r²SCAN run on tetragonal MnPd₂Pt₅ (space group I4/mmm) finished: elastic constant (C11) = 296 GPa, elastic constant (C12) = 206 GPa, elastic constant (C13) = 180 GPa, elastic constant (C33) = 295 GPa, elastic constant (C44) = 92.0 GPa, elastic constant (C66) = 110 GPa
r²SCAN run on SrCa2Au2 (space group P4/mbm) finished: nearest neighbours (Au–Au) = 3.03 Å, nearest neighbours (Ca–Au) = 3.18 Å, nearest neighbours (Sr–Au) = 3.20 Å
r2SCAN+rVV10 run on cubic Cs₄BaU₃S₁₂ (space group Im-3m) finished: mean Bader charge (Cs) = 0.83 e, mean Bader charge (Ba) = 1.45 e, mean Bader charge (U) = 2.18 e, mean Bader charge (S) = -0.94 e
r²SCAN run on hexagonal CaHgSn (space group P6₃/mmc) finished: mean Bader basin volume (Ca) = 15.7 Å³, mean Bader basin volume (Hg) = 31.8 Å³, mean Bader basin volume (Sn) = 35.1 Å³
r²SCAN run on tetragonal CrMnNi₆ (space group P4/mmm) finished: elastic constant (C11) = 281 GPa, elastic constant (C12) = 154 GPa, elastic constant (C13) = 151 GPa, elastic constant (C33) = 279 GPa, elastic constant (C44) = 144 GPa, elastic constant (C66) = 149 GPa
r²SCAN run on orthorhombic AuTa₂S₄ (space group Imm2) finished: energy of formation = -1.01 eV/atom
r2SCAN shifted to the HSE06 gap + spin-orbit coupling run on PN4H8At (space group P4/nbm) finished: refractive index at 589 nm (across c) = 1.80, refractive index at 589 nm (along c) = 1.72
r²SCAN run on LaBiCu2O2S2 (space group P4mm) finished: electron density of states mass = 0.36 m_e, effective density of conduction states at 300 K = 5.5e+18 per cm³, distance to the next conduction band = 0.95 eV, hole mass = 2.2 m_e, hole density of states mass = 5.4 m_e, effective density of valence states at 300 K = 3.1e+20 per cm³
r2SCAN shifted to the HSE06 gap run on rhombohedral YCd₂SbO₆ (space group R3) finished: refractive index at long wavelengths = 1.97, electronic permittivity = 3.87, refractive index at 589 nm = 2.01, birefringence at long wavelengths = 0.041, birefringence at 589 nm = 0.044, Abbe number = 32
r²SCAN run on Mn5NiRh4 (space group P4/mmm) finished: mean Bader basin volume (Mn) = 10.5 Å³, mean Bader basin volume (Ni) = 14.0 Å³, mean Bader basin volume (Rh) = 17.3 Å³
r²SCAN run on tetragonal Ca₂Rh₅AgSi₂ (space group P4/mbm) finished: unscreened plasma energy of free electrons = 3.94 eV, least unscreened plasma energy over polarisations = 2.91 eV, lowest plasmon = 12.77 eV, plasmonic quality −ε1/ε2 at 633 nm = 0.22, sunlight absorbed by an opaque piece = 43 %, daylight through a 10 nm film = 28 %
r2SCAN+rVV10 run on trigonal CsNaPaCl₆ (space group P-31c) finished: net moment = 0.11 μB/atom
r²SCAN run on BaRu4Sn6 (space group I-42m) finished: electrons per atom (filled shells, Sn 5p) = 2.5, band centre from the Fermi level (filled shells, Sn 5p) = -2.64 eV
r²SCAN run on Sc3Co (space group Immm) finished: colour CIELAB (L*) = 75, colour CIELAB (a*) = 2, colour CIELAB (b*) = -1, colour CIELAB (C*) = 2
r²SCAN run on monoclinic Ag₂Cr₂GeS₆ (space group C2/m) finished: hole mass (along b) = 0.61 m_e, hole mass (at 8° from a) = 2.8 m_e, hole mass (at 8° from the normal to the ab plane) = 5.3 m_e
r2SCAN+rVV10 run on Ca6PtP2 (space group P-62m) finished: log moment slope with log volume = 0.92, hydrostatic bulk modulus = 50.1 GPa